Compound & Symmetry & Case & Theory & Remark & Result \\
\hline
(100) ScZr$_{4}$Os$_{5}$ surface & C2/m, No. 12 & - & r2SCAN meta-GGA & - & surface energy σ 2.7 J/m² \\
WBO$_{4}$ & I4$_{1}$/amd, No. 141 & temperature: 300, grain: 20 & Boltzmann equation in r2SCAN+U & without scattering by spins & orientation-averaged phonon thermal conductivity at room temperature from r²SCAN+U Boltzmann transport calculations 45.47 W m⁻¹ K⁻¹; minimum over directions of the lattice thermal conductivity κ$_{l}$ at room temperature from Boltzmann transport using r2SCAN with a Hubbard U correction 39.42 W m⁻¹ K⁻¹; ratio of κ$_{ph}$ along the most conductive direction to that along the least conductive (300 K, Boltzmann equation, r²SCAN+U) 1.46; r2SCAN+U direction-averaged lattice thermal conductivity κ$_{L}$ for 20 nm grains at room temperature 8.9 W m⁻¹ K⁻¹ \\
Hf$_{3}$Ni$_{3}$Sb$_{4}$ & I$\bar{4}$3d, No. 220 & - & r2SCAN meta-GGA & - & crystallographic density D$_{x}$ 10.76 g/cm³; energy above the lowest-energy combination of other phases 47 meV per atom; cohesion energy 4.93 eV/atom \\
Hf3C2N & Immm & - & r2SCAN meta-GGA & - & bulk elastic modulus 259 GPa \\
Ba3ScTe5 & P63/mcm & - & r2SCAN, for the best-conducting or the mean polarisation & - & threshold energy for interband transitions to give ε″ = 1 (most conductive or averaged polarisation) 0.36 eV \\
NaAlSb4 & Pnma & temperature: 600, bands: hse06, carriers: electrons, doping: 19 & r2SCAN's bands fitted to HSE06's (with spin-orbit coupling) & - & HSE06 band gap of the underlying bands, including spin–orbit coupling 0.52 eV \\
ZnGa$_{2}$GeN$_{4}$ & I$\bar{4}$2m, No. 121 & - & HSE06 with spin-orbit coupling where it matters, over all directions & - & electron band mass 0.21 m_0 \\
Ca$_{4}$Nb$_{2}$O$_{9}$ & P3c1, No. 158 & - & r2SCAN meta-GGA & - & bulk elastic modulus 134 GPa \\